DFT results

Formula, System, Theory, Remark, Result
amorphous HfO2 surface with an OH density of 6.7 nm⁻², "reaction Hf(NO3)4 → Hf(NO3)3* + NO3* at a full inhibitor layer of (dimethylamino)trimethylsilane (bound by SiMe3(NMe2) + H* → SiC3H9* + C2H7N; 2.5 per nm²), less one molecule per cell,, surface cell area 1.19 nm², p = 10 Pa", transition-state theory on ωB97M-V//r2SCAN+rVV10, not checked against measurements; one patch of a glass that a learned potential made; with estimated vibrations, "Arrhenius activation energy Ea with the adsorbed state as initial state, T = 250 °C 0.53 eV; log10(k/s⁻¹) from the adsorbed state at 250 °C 8.0; log10(k_−1/s⁻¹) for the reverse step at 250 °C 6.9; log10 of the forward turnover frequency in s⁻¹ at 250 °C, neglecting the reverse reaction 4.0"
"TiN (100), bare", "reaction [C4H10O3P]* + Mo(CO)6 → [C4H10O3P]Mo(CO)5* + CO at a full inhibitor layer of butylphosphonic acid (bound by BuPO3H2 → PC4H10O3* + ½ H2; 5.6 per nm²), less one molecule per cell,, surface cell area 1.78 nm², p = 10 Pa", transition-state theory on rev-vdW-DF2//r2SCAN+rVV10, "not checked against measurements; from a constrained structure, not a true saddle; its electronic state is in doubt; with estimated vibrations", "Arrhenius activation energy Ea with the adsorbed state as initial state, T = 250 °C 4.05 eV; log10(k/s⁻¹) from the adsorbed state at 250 °C -28.4"
amorphous SiO2 surface with an OH density of 4.1 nm⁻², "reaction O-H* + Ta(NtBu)(NMe2)3 → O-Ta(NtBu)(NMe2)2* + HNMe2 (Ta(NtBu)(NMe2)3 = (tert-butylimido)tris(dimethylamido)tantalum) at a full inhibitor layer of (dimethylamino)trimethylsilane (bound by SiMe3(NMe2) + H* → SiC3H9* + C2H7N; 2.8 per nm²), surface cell area 1.45 nm², p = 10 Pa", transition-state theory on optB88-vdW//r2SCAN+rVV10, "not checked against measurements; from a constrained structure, not a true saddle; one patch of a glass that a learned potential made; the slab has a lower form; with estimated vibrations", "Arrhenius activation energy Ea with the adsorbed state as initial state, T = 250 °C 2.03 eV; log10(k/s⁻¹) from the adsorbed state at 250 °C -7.9; log10(k_−1/s⁻¹) for the reverse step at 250 °C 6.1; log10 of the reaction probability at 250 °C -19.7"
(110)-oriented W with a (2×1) superstructure of O in threefold hollows (one O per two surface W atoms), "reaction Ru(EtCp)2 → C14H17Ru* + H* (by C-H scission, on the surface's metal atoms; Ru(EtCp)2 = bis(ethylcyclopentadienyl)ruthenium) at a full inhibitor layer of butanethiol (bound by BuSH → C4H9S* + ½ H2; 5.3 per nm²), surface cell area 1.70 nm², p = 10 Pa", transition-state theory on r2SCAN+rVV10, "not checked against measurements; from a constrained structure, not a true saddle; with estimated vibrations", "Arrhenius activation energy Ea with the adsorbed state as initial state, T = 250 °C 6.74 eV; lg(A/s⁻¹) for the forward reaction of the adsorbed reactant, T = 250 °C 13.5; log10(k/s⁻¹) from the adsorbed state at 250 °C -51.4; log10 of the reaction probability at 250 °C -64.5"
bare ruthenium(0001), "reaction C3H8ClSi* + H2O → SiMe3Cl + OH* at a full inhibitor layer of chlorotrimethylsilane (bound by SiMe3Cl → SiC3H8Cl* + ½ H2; 2.5 per nm²), surface cell area 1.57 nm², p = 10 Pa", transition-state theory on optB88-vdW//r2SCAN+rVV10, r2SCAN+rVV10 missed its lab check on layers' densities and losses; a barrierless path may exist; a higher saddle may lie on the way; includes a rearrangement of the surface; other bonds change too; some of the layer's molecules broke further as it was packed, "Arrhenius activation energy Ea with the adsorbed state as initial state, T = 250 °C 0.39 eV; log10(k/s⁻¹) from the adsorbed state at 250 °C 8.8"
bare copper(111), "reaction Ru(tmm)(CO)3 → Ru(tmm)(CO)2* + CO* (Ru(tmm)(CO)3 = tricarbonyl(trimethylenemethane)ruthenium) at a full inhibitor layer of imidazole (bound by imidazole → C3H3N2* + ½ H2; 6.1 per nm²), surface cell area 1.48 nm², p = 10 Pa", transition-state theory on r2SCAN+rVV10, "not checked against measurements; a higher saddle may lie on the way; a surface atom is drawn up, over an unknown barrier; from a constrained structure, not a true saddle; with estimated vibrations", "Arrhenius activation energy Ea with the adsorbed state as initial state, T = 250 °C 2.74 eV; lg(A/s⁻¹) for the forward reaction of the adsorbed reactant, T = 250 °C 12.6; log10(k/s⁻¹) from the adsorbed state at 250 °C -13.8; log10 of the forward turnover frequency in s⁻¹ at 250 °C, neglecting the reverse reaction -23.9"
"amorphous MoO3 slab with a surface OH density of 4.1 per nm², modeling the native oxide on molybdenum", "reaction O-H* + MoCl5 → O-MoCl4* + HCl at a full inhibitor layer of (dimethylamino)trimethylsilane (bound by SiMe3(NMe2) + H* → SiC3H9* + C2H7N; 2.7 per nm²), surface cell area 1.46 nm², p = 10 Pa", transition-state theory on r2SCAN+rVV10, "not checked against measurements; a surface atom is drawn up, over an unknown barrier; from a constrained structure, not a true saddle; may be too low, as electrons probably enter the slab's coarsely sampled conduction band; one patch of a glass that a learned potential made; the true top may be higher; with estimated vibrations", "Arrhenius activation energy Ea with the adsorbed state as initial state, T = 400 °C 0.24 eV; lg(A/s⁻¹) for the forward reaction of the adsorbed reactant, T = 400 °C 13.2; log10(k/s⁻¹) from the adsorbed state at 400 °C 11.4; log10 of the reaction probability at 400 °C -1.8"